Simulation summary

1. Cd5S4Te [I-4m2], (100) surface, 6.3 Å film: PBEsol VBM depth below vacuum 5.23 eV
2. triclinic ZnVO3 (001) [No. 2], t_film = 15.0 Å: r2SCAN VBM depth below vacuum 5.31 eV
3. monoclinic Ga2SeS [No. 6], 2D sheet, 2L: HSE12s VBM depth below vacuum 6.25 eV
4. orthorhombic Sr2HfTe4 (010) [No. 55], t_film = 6.6 Å: LDA VBM depth below vacuum 4.46 eV